Simulation summary

dissociation of SeO2F2⁻ into SeO2F and F⁻ in the gas phase | ωB97M-V//ωB97X-D3(BJ) (remark: not checked against measurements) | dissociation energy at 0 K 2.93 eV
1L-MoS2 after adsorption of 8.6 O/nm², reaction O(g) → O(surface), 1.40 nm² cell | RPBE//r2SCAN+rVV10 (remark: not checked against measurements; a rebuilt layer, which a real surface needn't reach) | average reaction energy from zero to this coverage -3.80 eV
InGaZnO4 [No. 10], vacant Zn site, Ga and Zn ordered in rows, charge +1, spin 1/2, about C1 symmetry, nucleus: Zn with 5 O at 1.95 to 2.21 Å, 2.87 Å from the atom with the most spin | DD-PBE0 on HSE06 geometries (remark: the state is in doubt) | zinc-67 nuclear quadrupole coupling constant (NQCC) 30.3 MHz | integrated spin magnetization in the atom's Voronoi volume 0.012 electrons
α-cristobalite SiO2(101) with 4.9 single Si-OH groups per nm², reaction O-BCl2* + H → O-BCl* + HCl (ligand's removal by a hydrogen atom; following O-H* + BCl3 → O-BCl2* + HCl; the grafted B is bonded to one O of the surface), 1.63 nm² cell | transition-state theory on rev-vdW-DF2//r2SCAN+rVV10 (remark: not checked against measurements) | log10 of the reaction rate per free site in s⁻¹ from the gas at 1 Torr and 100 °C -3.7 | log10 of the reaction rate per free site in s⁻¹ from the gas at 1 Torr and 200 °C -1.8 | log10 of the reaction rate per free site in s⁻¹ from the gas at 1 Torr and 300 °C -0.5 | log10 of the reaction rate per free site in s⁻¹ from the gas at 1 Torr and 400 °C 0.4